Computed values

Compound	Space group	System	Theory	Wavenumber of the lowest-lying optical phonon at the Brillouin zone centre (negative if imaginary) [cm⁻¹]
CdZnO<sub>2</sub>	#156	(0001)-plane biaxial strain: +1.5%	MACE-MPA-0 (machine-learned potential)	70.88
Ca<sub>2</sub>ZrSnO<sub>6</sub>	#123	-	rigid-ion Morse (force field)	-208.2